AgCd2CCl (P4/mmm, tetragonal); MACE-MPA-0 (machine-learned potential); elastic tensor component C44 14.16 GPa; ν (Hill average) 0.349; longitudinal sound velocity v_l (polycrystalline) 3.855 km/s; transverse wave speed c_T in a polycrystalline solid 1.858 km/s; θ_D^el 231.9 K
VCr2N3 (R32); SevenNet-l3i5 (machine-learned potential); elastic tensor component C44 175.2 GPa; ν (Hill average) 0.287; longitudinal sound velocity v_l (polycrystalline) 9.629 km/s; transverse wave speed c_T in a polycrystalline solid 5.261 km/s; θ_D^el 863.9 K
InSbSe2Te (R3m, rhombohedral); SevenNet-l3i5+D3(BJ) (machine-learned potential); elastic tensor component C44 15.36 GPa
TiNb2N3 (titanium niobium nitride) (P-3m1, trigonal); PET-OMat-S (machine-learned potential); elastic tensor component C44 160.8 GPa; ν (Hill average) 0.323; longitudinal sound velocity v_l (polycrystalline) 7.630 km/s; transverse wave speed c_T in a polycrystalline solid 3.905 km/s; θ_D^el 593.8 K
In2MnFeO6 (indium manganese iron oxide) (P-6m2, hexagonal); CHGNet 0.3.0 (machine-learned potential); elastic tensor component C44 60.01 GPa; ν (Hill average) 0.340; longitudinal sound velocity v_l (polycrystalline) 5.875 km/s; transverse wave speed c_T in a polycrystalline solid 2.892 km/s; θ_D^el 419.0 K
TaRhRu2 (P4/mmm); SevenNet-0 (machine-learned potential); elastic tensor component C44 34.11 GPa; ν (Hill average) 0.429; longitudinal sound velocity v_l (polycrystalline) 4.898 km/s; transverse wave speed c_T in a polycrystalline solid 1.721 km/s; θ_D^el 236.8 K
CdHgSe2 (cadmium mercury selenide) (P3m1, trigonal); Stillinger-Weber (force field); elastic tensor component C44 22.24 GPa; ν (Hill average) 0.297; longitudinal sound velocity v_l (polycrystalline) 3.492 km/s; transverse wave speed c_T in a polycrystalline solid 1.875 km/s; θ_D^el 205.5 K
intermetallic Pt4Au3 (R3m, rhombohedral); PET-OMat-S (machine-learned potential); elastic tensor component C44 19.24 GPa
Li2ZrWO6 (lithium zirconium tungsten oxide) (R3, rhombohedral); PET-MAD-S 1.6 (machine-learned potential); elastic tensor component C44 81.76 GPa; ν (Hill average) 0.231; longitudinal sound velocity v_l (polycrystalline) 6.071 km/s; transverse wave speed c_T in a polycrystalline solid 3.590 km/s; θ_D^el 537.9 K
intermetallic CaCdMg10 (P6/mmm, hexagonal); PET-OMAD-S (machine-learned potential); elastic tensor component C44 13.33 GPa; ν (Hill average) 0.280; longitudinal sound velocity v_l (polycrystalline) 4.887 km/s; transverse wave speed c_T in a polycrystalline solid 2.703 km/s; θ_D^el 304.9 K
B1 SrO; PBE; elastic tensor component C44 54.26 GPa; vs measured: C44 = 59 GPa (cubic, single crystal, 300 K)
GaAl2PAs2 (I-4m2); PET-MAD-S 1.6 (machine-learned potential); elastic tensor component C44 54.78 GPa
NiAs-type AlAs; GFN1-xTB (tight binding) (remark: doubtful: it relaxed to a cell whose proportions differ from the given one's by over 8%); elastic tensor component C44 37.70 GPa
intermetallic PdHgPb4 (I422, tetragonal); PET-OMat-S (machine-learned potential); elastic tensor component C44 7.47 GPa; ν (Hill average) 0.379; longitudinal sound velocity v_l (polycrystalline) 2.349 km/s; transverse wave speed c_T in a polycrystalline solid 1.036 km/s; θ_D^el 115.5 K
Pb2TiSnO6 (P4/mmm); SevenNet-0 (machine-learned potential); elastic tensor component C44 82.26 GPa
TaMoN2 (P-3m1); MACE-MPA-0 (machine-learned potential); elastic tensor component C44 141.9 GPa